Computed values

Q: What does r²SCAN+U+rVV10 give for trigonal NbMoBr6 [P-31m]?
A: The magnetic moment is 0.00 Bohr magnetons per atom.

Q: What does r²SCAN+U+rVV10 give for monoclinic Be2MnF6 [C2/c] (remark: the magnetic order is undecided)?
A: The magnetic moment is 0.56 Bohr magnetons per atom.

Q: What does r²SCAN+rVV10 give for Si6C8N3F15 [P-3]?
A: The magnetic moment is 0.00 Bohr magnetons per atom.

Task: estimate the r²SCAN+U result for LiCoMnF6 [P42nm].
Answer: magnetic moment 0.00 Bohr magnetons per atom

Task: estimate the r2SCAN result for rhombohedral cadmium metagermanate [R32].
Answer: magnetic moment 0.00 Bohr magnetons per atom

Task: estimate the r²SCAN+rVV10 result for tetragonal Cs2HgGePo4 [I-42m].
Answer: magnetic moment 0.00 Bohr magnetons per atom

Task: estimate the r2SCAN result for HfNbPt2 [Amm2].
Answer: magnetic moment 0.17 Bohr magnetons per atom

Task: estimate the r²SCAN+rVV10 result for tetragonal KTcCl6 [I-4].
Answer: magnetic moment 0.25 Bohr magnetons per atom

Task: estimate the r2SCAN result for Th2Zn [I4/mcm].
Answer: magnetic moment 0.00 Bohr magnetons per atom

Q: What does r²SCAN+rVV10 give for tetragonal TaNbTe [P4/nmm]?
A: The magnetic moment is 0.00 Bohr magnetons per atom.

Q: What does r2SCAN give for NbTcB2 [Amm2]?
A: The magnetic moment is 0.00 Bohr magnetons per atom.

Q: What does r²SCAN+D4 give for monoclinic IrAsTe2Cl [P2_1]?
A: The magnetic moment is 0.00 Bohr magnetons per atom.

Task: estimate the r²SCAN+rVV10 result for trigonal W3OsC3 [P3m1].
Answer: magnetic moment 0.00 Bohr magnetons per atom

Q: What does r2SCAN give for orthorhombic Mn4FeRh [Cmmm] (remark: the magnetic order is undecided)?
A: The magnetic moment is 0.00 Bohr magnetons per atom.

Q: What does PBE give for tetragonal silicon dicarbodiimide [P-4n2]?
A: The magnetic moment is 0.00 Bohr magnetons per atom.

Q: What does PBE give for CeIr5 [P6/mmm]?
A: The magnetic moment is 0.00 Bohr magnetons per atom.

Q: What does r²SCAN+rVV10 give for rhombohedral Eu(PF6)Br [R3m] (remark: the magnetic order is undecided)?
A: The magnetic moment is 0.78 Bohr magnetons per atom.

Task: estimate the r2SCAN result for GeSi2O6 [Cm].
Answer: magnetic moment 0.00 Bohr magnetons per atom

Q: What does r2SCAN give for orthorhombic Gd3Si2H4 [Cmmm]?
A: The magnetic moment is 0.00 Bohr magnetons per atom.

Task: estimate the PBE result for orthorhombic VBeGe [Pnma].
Answer: magnetic moment 0.00 Bohr magnetons per atom

Task: estimate the r²SCAN+D4 result for YbIrH7 [P-4].
Answer: magnetic moment 0.00 Bohr magnetons per atom

Q: What does r2SCAN give for tetragonal LiTcAs [P4/nmm] (remark: the magnetic order is undecided)?
A: The magnetic moment is 0.00 Bohr magnetons per atom.

Q: What does r2SCAN give for Pt2CuCd [P4/mmm]?
A: The magnetic moment is 0.00 Bohr magnetons per atom.

Q: What does r²SCAN+rVV10 give for monoclinic WTeSe [Cm]?
A: The magnetic moment is 0.00 Bohr magnetons per atom.

Q: What does r2SCAN give for hexagonal YNi2Zn7 [P6/mmm]?
A: The magnetic moment is 0.00 Bohr magnetons per atom.

Q: What does r²SCAN+rVV10 give for orthorhombic LiEuScTe3 [Cmcm] (remark: the magnetic order is undecided)?
A: The magnetic moment is 1.17 Bohr magnetons per atom.

Task: estimate the r2SCAN result for orthorhombic Gd3CuO6 [Cmc2_1].
Answer: magnetic moment 1.90 Bohr magnetons per atom

Q: What does PBE give for cubic Co3AuN [Pm-3m]?
A: The magnetic moment is 0.88 Bohr magnetons per atom.

Task: estimate the r2SCAN result for tetragonal Ca5Pt2Al [I4/mcm].
Answer: magnetic moment 0.00 Bohr magnetons per atom

Q: What does r2SCAN give for cubic Fe3TiS4 [P-43m]?
A: The magnetic moment is 1.25 Bohr magnetons per atom.

Task: estimate the r2SCAN result for trigonal Hf2GeO2 [P-3m1].
Answer: magnetic moment 0.00 Bohr magnetons per atom

Q: What does r²SCANh give for monoclinic sodium hexathiohypodiphosphate [C2/m]?
A: The magnetic moment is 0.00 Bohr magnetons per atom.